DFT results

rVV10 predicts that CuAgSe4O10 [P-1, #2] has a lowest optical phonon at the zone centre (negative if imaginary) of 59.02 cm⁻¹.
TASK predicts that KLiSe [P-6m2, #187] (same cell size and shape as KLiS) has a computed smallest direct gap of 4.836 eV.
r2SCAN predicts that InGaZnO4 [R3m, #160] ((11-20)-plane biaxial strain: -1%) has an energy relative to the unstrained cell of 1.924 meV/atom and a mean in-plane stress, positive in tension of -2.477 GPa.
PBEsol predicts that Sr2IrCu [R3m, #160] has a density of 5.967 g/cm³, a mean distance to the nearest neighbour of 2.779 Å, a lattice constant a of 4.245 Å, a lattice constant c of 23.06 Å and a mean distance from the Ir site to its 3 nearest neighbours of 2.451 Å.
rVV10 gives Li5NCl2 [R-3m] a computed band gap of 1.99 eV.
PBEsol gives Hf3Si4C7 [R3m, #160] a volume of 12.5 Å³/atom.
r2SCAN gives cubic ZnO2 ((001)-plane biaxial strain: -3%) a volume of 9.3 Å³/atom.
DD-r2SCANH predicts that Hf3TiO8 [Immm, #71] has a computed smallest direct gap of 4.910 eV.
MS1 gives CsTcF6 [Fm-3m, #225] a density of states within about 0.2 eV of the Fermi level of 2.089 states/eV per atom.
HSE06 predicts that Rh4IrPtCu6 [Cm, #8] has a formation energy of 0.07 eV/atom.
LDA predicts that Co6ZnGaGe4 [P6/mmm, #191] has a density of states within about 0.4 eV of the Fermi level of 0.963 states/eV per atom, a spin polarisation near the Fermi level of -9.79 % and a largest spin moment on one atom of 0.333 μB.
SevenNet-0 (machine-learned potential) predicts that TiPdIrAu [I-4m2, #119] has a volume of 15.6 Å³/atom.
PBEsol gives Ta2CrIr [P4/mmm, #123] (remark: without LO-TO splitting) a highest zone-center phonon of 272 cm-1.
MS1 predicts that Au2ZrAl [P4/mmm] has a formation energy of -0.67 eV/atom.
HISS+SOC gives InAlAsSb [Pmm2, #25] (under uniaxial strain of +2.4% in the [010] direction) a computed band gap of 1.02 eV.
PBEsol gives LiCuSc2Se4 [I-42m, #121] a computed band gap of 1.55 eV.
PBEsol gives V4NbSi4 [I4/m, #87] a computed band gap of 0.00 eV.
r2SCAN predicts that Ca2ScNbO6 [Fm-3m, #225] (remark: without LO-TO splitting) has a highest zone-center phonon of 903 cm-1.
optB88-vdW gives Rb2Li2GeO4 [C2/m, #12] an electron effective mass of 0.40 m_e.
r2SCAN+rVV10 predicts that Lu2N [P-3m1, #164] has a density of states within about 0.2 eV of the Fermi level of 0.867 states/eV per atom and a mean Fermi velocity of 2.839 10⁵ m/s.
PET-MAD-S 1.6 (machine-learned potential) predicts that Zn4PbGeO8 [F-43m] has a bulk modulus of 163 GPa.
LDA gives CoSb2 [I4/mcm, #140] a lowest optical phonon at the zone centre (negative if imaginary) of 69.00 cm⁻¹.
PBEsol predicts that Mg2Zn3S3Te2 [R3m, #160] (remark: doubtful: the gap is so narrow that the bands may be inverted) has an electron effective mass of 0.14 m_e.
r2SCAN gives NbRuNiAl [I-4m2, #119] (at p = 8 GPa) (remark: without LO-TO splitting) a highest zone-center phonon of 360 cm-1.